Calculated properties

MACE-MPA-0 (machine-learned potential) gives Ga3AlO6 (R-3) an average volume per atom of 9.9 Å^3/atom. r2SCAN meta-GGA predicts that SiGeN2O (P21) has a total (electronic + ionic) dielectric constant of 6.5. PET-OMat-S (machine-learned potential) predicts that NbMoPt6 (P-6m2) has a bulk modulus of 245 GPa. BEEF-vdW gives RePtMo2S8 (P-6m2) a formation energy per atom of -0.45 eV per atom. WC predicts that NaN3 (C2/m) has a computed minimum direct band gap of 4.446 eV. HISS predicts that ScGd₃O (Pm3̄m, No. 221) ((001)-plane biaxial strain: +1.2%) (remark: not the ground state) has a computed band gap of 0.00 eV. GFN1-xTB (tight binding) gives B₄P₂AsSb (Pmm2, No. 25) a Voigt–Reuss–Hill shear modulus of 115.9 GPa, an isotropic Young's modulus in the Voigt–Reuss–Hill (VRH) scheme of 275.3 GPa, a Hill-averaged Poisson ratio of 0.188, a theoretical Vickers hardness (H_v, empirical model) of 17.50 GPa, a v_L (polycrystal) of 8.000 km/s and a transverse wave speed c_T in a polycrystalline solid of 4.957 km/s. optB88-vdW gives MgBaPH (P3m1, No. 156) a computed minimum direct band gap of 2.504 eV. GGA-PBEsol gives CaRh2GaSi (I4mm) a bulk modulus of 117 GPa. HSE06 hybrid DFT predicts that Au₃K₂CsBr₆ (C2/m, No. 12) has a bulk modulus of 8 GPa. PBEsol on HSE06 bands + spin-orbit coupling gives TaIrGe (F-43m) a mean mobility of electrons over crystal directions at 300 K of 528.3 cm2/V·s, an average in-plane electron mobility at 300 K (strain plane) of 528.3 cm2/V·s, an electron mobility μ_⊥ (perpendicular to the strained plane, T = 300 K) of 528.3 cm2/V·s, a Tr(μ_h)/3 at T = 300 K of 108.4 cm2/V·s, a mean μ_p within the strained plane at T = 300 K of 108.4 cm2/V·s and a mobility of holes along the normal to the strained plane at T = 300 K of 108.4 cm2/V·s. HSE06 hybrid DFT gives Pd₇V (I4/mmm, No. 139) (+1% uniaxial deformation along [110]) a computed band gap of 0.00 eV. GGA-PBEsol gives Al₂CuTi (R3m, No. 160) an intrinsic resistivity at 300 K of 19.8 micro-ohm cm. rVV10 predicts that HfNb2Te6 (P-31m) has a formation energy per atom of -0.47 eV per atom. PET-OMat-S (machine-learned potential) predicts that Mg5PdAl (P4/mmm) has an average volume per atom of 20.7 Å^3/atom. GGA-PBEsol predicts that HfWSi₂ (P2₁/m, No. 11) has an elastic Debye temperature θ_D of 407.4 K.